Yb2Co17 (P63/mmc): calculated and measured properties

### Density
| source | value | notes |
|---|---|---|
| r²SCAN | 9.47 g/cm³ | calculated |
| lab | 9.248 g/cm³ | Th2Ni17 type, X-ray density |

### Net moment
| source | value | notes |
|---|---|---|
| r²SCAN | 1.572 μB/atom | calculated |
| lab | 1.08 μB | saturation moment per atom, Th2Ni17 type, 4.2 K |